Simulation summary

rhombohedral CdPdF6 (R-3, No. 148), holes in the valence band by HSE06+SOC => Seebeck coefficient at 300 K (doping 1e+18 per cm³) 776 μV/K, Seebeck coefficient at 300 K (doping 1e+19 per cm³) 578 μV/K, Seebeck coefficient at 300 K (doping 1e+20 per cm³) 380 μV/K, Seebeck coefficient at 300 K (doping 1e+21 per cm³) 190 μV/K
monoclinic SnTeSe4 (C2/m, No. 12), mobile electrons by HSE06+SOC => Seebeck coefficient at 300 K (doping 1e+18 per cm³) -445 μV/K, Seebeck coefficient at 300 K (doping 1e+19 per cm³) -254 μV/K, Seebeck coefficient at 300 K (doping 1e+20 per cm³) -109 μV/K, Seebeck coefficient at 300 K (doping 1e+21 per cm³) -28 μV/K
orthorhombic KLi2As (Pmmn, No. 59), holes in the valence band by HSE06+SOC => Seebeck coefficient at 300 K (doping 1e+18 per cm³) 516 μV/K, Seebeck coefficient at 300 K (doping 1e+19 per cm³) 320 μV/K, Seebeck coefficient at 300 K (doping 1e+20 per cm³) 140 μV/K, Seebeck coefficient at 300 K (doping 1e+21 per cm³) 26 μV/K
rock-salt YN, holes in the valence band by r2SCAN+SOC (remark: The undoped crystal's own electrons and holes change the coefficient by 10 μV/K or more up to 10¹⁸ per cm³ at 600 K and up to 10¹⁹ at 900 K, and the second set's often at heavier doping and lower temperature too. Those values, of which some even have their sign reversed, hang on the gap, and on giving electrons and holes the same relaxation time. r2SCAN usually makes a gap too narrow. HSE06 gives these bands a gap of 1.07 eV) => Seebeck coefficient at 300 K (doping 1e+18 per cm³) 510 μV/K, Seebeck coefficient at 300 K (doping 1e+19 per cm³) 316 μV/K, Seebeck coefficient at 300 K (doping 1e+20 per cm³) 149 μV/K, Seebeck coefficient at 300 K (doping 1e+21 per cm³) 45 μV/K
orthorhombic Ca2GeS4 (Pnma, No. 62), mobile electrons by HSE06+SOC => Seebeck coefficient at 300 K (doping 1e+18 per cm³) -572 μV/K, Seebeck coefficient at 300 K (doping 1e+19 per cm³) -375 μV/K, Seebeck coefficient at 300 K (doping 1e+20 per cm³) -184 μV/K, Seebeck coefficient at 300 K (doping 1e+21 per cm³) -44 μV/K
hexagonal SrCuAs (P63/mmc, No. 194), mobile electrons by r2SCAN+SOC (remark: The undoped crystal's own electrons and holes change the coefficient by 10 μV/K or more up to 10¹⁹ per cm³ at 300 K, up to 10²⁰ at 600 K and up to 10²⁰ at 900 K, and the second set's often at heavier doping and lower temperature too. Those values, of which some even have their sign reversed, hang on the gap, and on giving electrons and holes the same relaxation time. r2SCAN usually makes a gap too narrow. HSE06 gives these bands a gap of 0.49 eV) => Seebeck coefficient at 300 K (doping 1e+18 per cm³) 34 μV/K, Seebeck coefficient at 300 K (doping 1e+19 per cm³) -184 μV/K, Seebeck coefficient at 300 K (doping 1e+20 per cm³) -190 μV/K, Seebeck coefficient at 300 K (doping 1e+21 per cm³) -55 μV/K
tetragonal ordered GaSb0.5P0.5 (I-42d, No. 122), holes in the valence band by r2SCAN+SOC (remark: The undoped crystal's own electrons and holes change the coefficient by 10 μV/K or more up to 10¹⁸ per cm³ at 900 K, and the second set's often at heavier doping and lower temperature too. Those values hang on the gap, and on giving electrons and holes the same relaxation time. r2SCAN usually makes a gap too narrow. HSE06 gives these bands a gap of 1.53 eV) => Seebeck coefficient at 300 K (doping 1e+18 per cm³) 393 μV/K, Seebeck coefficient at 300 K (doping 1e+19 per cm³) 220 μV/K, Seebeck coefficient at 300 K (doping 1e+20 per cm³) 98 μV/K, Seebeck coefficient at 300 K (doping 1e+21 per cm³) 38 μV/K
monoclinic Lu2Si2O7 (C2/m, No. 12), mobile electrons by HSE06+SOC => Seebeck coefficient at 300 K (doping 1e+18 per cm³) -397 μV/K, Seebeck coefficient at 300 K (doping 1e+19 per cm³) -207 μV/K, Seebeck coefficient at 300 K (doping 1e+20 per cm³) -65 μV/K
monoclinic AgAlTeS (Cc, No. 9), mobile electrons by r2SCAN+SOC => Seebeck coefficient at 300 K (doping 1e+18 per cm³) -280 μV/K, Seebeck coefficient at 300 K (doping 1e+19 per cm³) -111 μV/K, Seebeck coefficient at 300 K (doping 1e+20 per cm³) -29 μV/K
rhombohedral LuBiO2 (R-3m, No. 166), holes in the valence band by r2SCAN+SOC (remark: The undoped crystal's own electrons and holes change the coefficient by 10 μV/K or more up to 10²¹ per cm³ at 300 K, up to 10²¹ at 600 K and up to 10²¹ at 900 K, and the second set's often at heavier doping and lower temperature too. Those values, of which some even have their sign reversed, hang on the overlap, and on giving electrons and holes the same relaxation time. r2SCAN can close a real gap. HSE06 gives these bands no gap) => Seebeck coefficient at 300 K (doping 1e+18 per cm³) -3 μV/K, Seebeck coefficient at 300 K (doping 1e+19 per cm³) -3 μV/K, Seebeck coefficient at 300 K (doping 1e+20 per cm³) -3 μV/K, Seebeck coefficient at 300 K (doping 1e+21 per cm³) 0 μV/K
tetragonal In2ZrBr6 (P4/mnc, No. 128), mobile electrons by HSE06+SOC => Seebeck coefficient at 300 K (doping 1e+18 per cm³) -590 μV/K, Seebeck coefficient at 300 K (doping 1e+19 per cm³) -394 μV/K, Seebeck coefficient at 300 K (doping 1e+20 per cm³) -211 μV/K, Seebeck coefficient at 300 K (doping 1e+21 per cm³) -78 μV/K
cubic antiperovskite Sr3BiN, mobile electrons by r2SCAN+SOC (remark: The undoped crystal's own electrons and holes change the coefficient by 10 μV/K or more up to 10¹⁸ per cm³ at 600 K and up to 10¹⁹ at 900 K, and the second set's often at heavier doping and lower temperature too. Those values hang on the gap, and on giving electrons and holes the same relaxation time. r2SCAN usually makes a gap too narrow. HSE06 gives these bands a gap of 0.58 eV) => Seebeck coefficient at 300 K (doping 1e+18 per cm³) -393 μV/K, Seebeck coefficient at 300 K (doping 1e+19 per cm³) -206 μV/K, Seebeck coefficient at 300 K (doping 1e+20 per cm³) -74 μV/K
α-LiAlO2 (R-3m), holes by r2SCAN+SOC => Seebeck coefficient at 300 K (doping 1e+18 per cm³) 726 μV/K, Seebeck coefficient at 300 K (doping 1e+19 per cm³) 528 μV/K, Seebeck coefficient at 300 K (doping 1e+20 per cm³) 329 μV/K, Seebeck coefficient at 300 K (doping 1e+21 per cm³) 136 μV/K
orthorhombic SrMgGe (Pnma, No. 62), holes in the valence band by r2SCAN+SOC (remark: The undoped crystal's own electrons and holes change the coefficient by 10 μV/K or more up to 10¹⁹ per cm³ at 600 K and up to 10²⁰ at 900 K, and the second set's often at heavier doping and lower temperature too. Those values, of which some even have their sign reversed, hang on the gap, and on giving electrons and holes the same relaxation time. r2SCAN usually makes a gap too narrow. HSE06 gives these bands a gap of 0.35 eV) => Seebeck coefficient at 300 K (doping 1e+18 per cm³) 422 μV/K, Seebeck coefficient at 300 K (doping 1e+19 per cm³) 243 μV/K, Seebeck coefficient at 300 K (doping 1e+20 per cm³) 100 μV/K, Seebeck coefficient at 300 K (doping 1e+21 per cm³) 37 μV/K
WO2F2 (Cmcm), electrons by HSE06+SOC => Seebeck coefficient at 300 K (doping 1e+18 per cm³) -581 μV/K, Seebeck coefficient at 300 K (doping 1e+19 per cm³) -383 μV/K, Seebeck coefficient at 300 K (doping 1e+20 per cm³) -186 μV/K, Seebeck coefficient at 300 K (doping 1e+21 per cm³) -35 μV/K
monoclinic Al4GeO8 (C2/m, No. 12), mobile electrons by HSE06+SOC => Seebeck coefficient at 300 K (doping 1e+18 per cm³) -382 μV/K, Seebeck coefficient at 300 K (doping 1e+19 per cm³) -193 μV/K, Seebeck coefficient at 300 K (doping 1e+20 per cm³) -58 μV/K
ZrGe2F8 (C2/m), electrons by r2SCAN+SOC => Seebeck coefficient at 300 K (doping 1e+18 per cm³) -712 μV/K, Seebeck coefficient at 300 K (doping 1e+19 per cm³) -513 μV/K, Seebeck coefficient at 300 K (doping 1e+20 per cm³) -315 μV/K, Seebeck coefficient at 300 K (doping 1e+21 per cm³) -121 μV/K
double perovskite Sr2AlSbO6, holes in the valence band by r2SCAN+SOC => Seebeck coefficient at 300 K (doping 1e+18 per cm³) 705 μV/K, Seebeck coefficient at 300 K (doping 1e+19 per cm³) 507 μV/K, Seebeck coefficient at 300 K (doping 1e+20 per cm³) 312 μV/K, Seebeck coefficient at 300 K (doping 1e+21 per cm³) 138 μV/K
orthorhombic SrGa2Se4 (Cccm, No. 66), mobile electrons by r2SCAN+SOC => Seebeck coefficient at 300 K (doping 1e+18 per cm³) -364 μV/K, Seebeck coefficient at 300 K (doping 1e+19 per cm³) -177 μV/K, Seebeck coefficient at 300 K (doping 1e+20 per cm³) -54 μV/K
tetragonal CuAuAl2Te4 (I-4, No. 82), mobile electrons by r2SCAN+SOC => Seebeck coefficient at 300 K (doping 1e+18 per cm³) -223 μV/K, Seebeck coefficient at 300 K (doping 1e+19 per cm³) -78 μV/K, Seebeck coefficient at 300 K (doping 1e+20 per cm³) -71 μV/K
orthorhombic ordered Hg0.5Cd0.5Se (Pmn21, No. 31), holes in the valence band by r2SCAN+SOC (remark: The undoped crystal's own electrons and holes change the coefficient by 10 μV/K or more up to 10¹⁸ per cm³ at 300 K, up to 10¹⁹ at 600 K and up to 10²⁰ at 900 K, and the second set's often at heavier doping and lower temperature too. Those values, of which some even have their sign reversed, hang on the gap, and on giving electrons and holes the same relaxation time. r2SCAN usually makes a gap too narrow. HSE06 gives these bands a gap of 0.56 eV) => Seebeck coefficient at 300 K (doping 1e+18 per cm³) 195 μV/K, Seebeck coefficient at 300 K (doping 1e+19 per cm³) 268 μV/K, Seebeck coefficient at 300 K (doping 1e+20 per cm³) 128 μV/K, Seebeck coefficient at 300 K (doping 1e+21 per cm³) 48 μV/K
rhombohedral AlSiTe (R-3m, No. 166), mobile electrons by r2SCAN+SOC (remark: The undoped crystal's own electrons and holes change the coefficient by 10 μV/K or more up to 10¹⁸ per cm³ at 900 K, and the second set's often at heavier doping and lower temperature too. Those values hang on the gap, and on giving electrons and holes the same relaxation time. r2SCAN usually makes a gap too narrow. HSE06 gives these bands a gap of 1.44 eV) => Seebeck coefficient at 300 K (doping 1e+18 per cm³) -595 μV/K, Seebeck coefficient at 300 K (doping 1e+19 per cm³) -397 μV/K, Seebeck coefficient at 300 K (doping 1e+20 per cm³) -206 μV/K, Seebeck coefficient at 300 K (doping 1e+21 per cm³) -70 μV/K
SrZrO3 (Pnma), holes by HSE06+SOC => Seebeck coefficient at 300 K (doping 1e+18 per cm³) 791 μV/K, Seebeck coefficient at 300 K (doping 1e+19 per cm³) 593 μV/K, Seebeck coefficient at 300 K (doping 1e+20 per cm³) 395 μV/K, Seebeck coefficient at 300 K (doping 1e+21 per cm³) 201 μV/K
BaP2 (P21/c), electrons by HSE06+SOC => Seebeck coefficient at 300 K (doping 1e+18 per cm³) -416 μV/K, Seebeck coefficient at 300 K (doping 1e+19 per cm³) -225 μV/K, Seebeck coefficient at 300 K (doping 1e+20 per cm³) -76 μV/K, Seebeck coefficient at 300 K (doping 1e+21 per cm³) -42 μV/K
monoclinic As2S5 (C2/c, No. 15), mobile electrons by r2SCAN+SOC => Seebeck coefficient at 300 K (doping 1e+18 per cm³) -665 μV/K, Seebeck coefficient at 300 K (doping 1e+19 per cm³) -466 μV/K, Seebeck coefficient at 300 K (doping 1e+20 per cm³) -268 μV/K, Seebeck coefficient at 300 K (doping 1e+21 per cm³) -71 μV/K
monoclinic Dy2O2(SO4) (C2/c, No. 15), mobile electrons by r2SCAN+SOC => Seebeck coefficient at 300 K (doping 1e+18 per cm³) -518 μV/K, Seebeck coefficient at 300 K (doping 1e+19 per cm³) -322 μV/K, Seebeck coefficient at 300 K (doping 1e+20 per cm³) -145 μV/K, Seebeck coefficient at 300 K (doping 1e+21 per cm³) -35 μV/K
orthorhombic Ag4Bi2O5 (Pnna, No. 52), mobile electrons by HSE06 => Seebeck coefficient at 300 K (doping 1e+18 per cm³) -595 μV/K, Seebeck coefficient at 300 K (doping 1e+19 per cm³) -397 μV/K, Seebeck coefficient at 300 K (doping 1e+20 per cm³) -203 μV/K, Seebeck coefficient at 300 K (doping 1e+21 per cm³) -47 μV/K
(H3O)2ZrF6 (C2/c), electrons by HSE06+SOC (remark: The electrons are so heavy that they may hop rather than move in bands, which the calculation assumes) => Seebeck coefficient at 300 K (doping 1e+18 per cm³) -833 μV/K, Seebeck coefficient at 300 K (doping 1e+19 per cm³) -635 μV/K, Seebeck coefficient at 300 K (doping 1e+20 per cm³) -436 μV/K, Seebeck coefficient at 300 K (doping 1e+21 per cm³) -231 μV/K
post-perovskite CaPtO3, holes in the valence band by HSE06+SOC => Seebeck coefficient at 300 K (doping 1e+18 per cm³) 752 μV/K, Seebeck coefficient at 300 K (doping 1e+19 per cm³) 554 μV/K, Seebeck coefficient at 300 K (doping 1e+20 per cm³) 358 μV/K, Seebeck coefficient at 300 K (doping 1e+21 per cm³) 173 μV/K
α-SnS (Pnma, No. 62), holes in the valence band by HSE06+SOC => Seebeck coefficient at 300 K (doping 1e+18 per cm³) 401 μV/K, Seebeck coefficient at 300 K (doping 1e+19 per cm³) 211 μV/K, Seebeck coefficient at 300 K (doping 1e+20 per cm³) 73 μV/K, Seebeck coefficient at 300 K (doping 1e+21 per cm³) 17 μV/K
monoclinic Pb2HgO2Cl2 (C2/m, No. 12), mobile electrons by r2SCAN+SOC => Seebeck coefficient at 300 K (doping 1e+18 per cm³) -480 μV/K, Seebeck coefficient at 300 K (doping 1e+19 per cm³) -291 μV/K, Seebeck coefficient at 300 K (doping 1e+20 per cm³) -141 μV/K, Seebeck coefficient at 300 K (doping 1e+21 per cm³) -44 μV/K
TaGa3 (I4/mmm), electrons by r2SCAN+SOC (remark: The undoped crystal's own electrons and holes change the coefficient by 10 μV/K or more up to 10²¹ per cm³ at 300 K, up to 10²¹ at 600 K and up to 10²¹ at 900 K, and the second set's often at heavier doping and lower temperature too. Those values hang on the overlap, and on giving electrons and holes the same relaxation time. HSE06 gives these bands no gap) => Seebeck coefficient at 300 K (doping 1e+18 per cm³) -16 μV/K, Seebeck coefficient at 300 K (doping 1e+19 per cm³) -16 μV/K, Seebeck coefficient at 300 K (doping 1e+20 per cm³) -19 μV/K, Seebeck coefficient at 300 K (doping 1e+21 per cm³) -28 μV/K